Simulation summary

Q: What does DFT-r2SCAN give for a (103) slab of tetragonal Cu2Au5 (I4/mmm)?
A: The WF is 4.9 eV.

Task: estimate the DFT-r2SCAN result for the (101) surface of VH2 (I4/mmm).
Answer: WF 4.3 eV

Task: estimate the DFT-r2SCAN result for a (211) slab of tetragonal Fe3Co (P4/mmm).
Answer: WF 4.1 eV

Task: estimate the DFT-r2SCAN result for a (131) slab of orthorhombic MnFe2Ga3 (Cmmm).
Answer: WF 4.6 eV

Q: What does DFT-r2SCAN give for a (100) slab of tetragonal Mn3Fe4 (I4/mmm)?
A: The WF is 3.7 eV.

Q: What does DFT-r2SCAN give for the (100) surface of AgAsSe (Pnma)?
A: The WF is 4.7 eV.

Task: estimate the DFT-r2SCAN result for a (131) slab of orthorhombic RbCu2S3 (Cmcm).
Answer: WF 4.5 eV

Q: What does DFT-r2SCAN give for a (201) slab of monoclinic Y3Zr2N4 (C2/m)?
A: The WF is 2.8 eV.

Q: What does DFT-r2SCAN give for a (301) slab of tetragonal W4MoO12 (I4/mmm)?
A: The WF is 4.5 eV.

Q: What does DFT-r2SCAN give for a (210) slab of cubic MnFeCo2 (Fm-3m)?
A: The WF is 4.1 eV.

Q: What does DFT-r2SCAN give for a (001) slab of tetragonal RbMg4Sn3 (P4/mmm)?
A: The WF is 2.9 eV.

Q: What does DFT-r2SCAN give for the (107) surface of Sc3Ag4Al4 (Immm)?
A: The WF is 4.0 eV.

Task: estimate the DFT-r2SCAN result for a (011) slab of orthorhombic Ta5NiRu6 (Immm) (NSP calculation).
Answer: WF 4.2 eV

Q: What does DFT-r2SCAN give for a (11-20) slab of trigonal Sc3Cu2Ga (P-3m1)?
A: The WF is 3.8 eV.